DFT results

monoclinic GeN$_2$OSi (space group Cm, #8) (uniaxially strained by -2.4% along [001]) was studied in PET-OMAD-S (machine-learned potential), where its energy relative to the unstrained cell equals 6.023 meV/atom and its uniaxial stress, positive in tension equals -6.127 GPa.
orthorhombic F$_6$PtRbV (space group Imma, #74) was studied in r2SCAN meta-GGA, where its computed gap between filled and empty bands at the mesh's k-points, which can be wider than the band gap (0 if under 0.1 eV) equals 0.80 eV.
A 2D sheet of FeCl$_2$ (ferrous chloride) was studied in DFT (PBEsol), where its work function equals 5.39 eV.
Within PET-OMat-S+D3(BJ) (machine-learned potential), trigonal MoSe$_3$TeW (space group P3m1, #156) (uniaxially strained by -1.5% along [1$\bar{1}$00]) is found to have an energy relative to the unstrained cell of 2.338 meV/atom and a uniaxial stress, positive in tension of -2.389 GPa.